Simulation summary

- InGaS2 (space group #187), neutral vacant S site (next to 3 In), 32-atom cell: PBE+D3(BJ) avg. 1NN radial relaxation around the defect (+ outward, − inward) -0.230 Å, largest displacement magnitude among host-lattice atoms 0.233 Å
- Pt2NiCuAl5(11-20) (space group #156), 6.1 Å film: DFT-PBE calculated band-gap energy 0.00 eV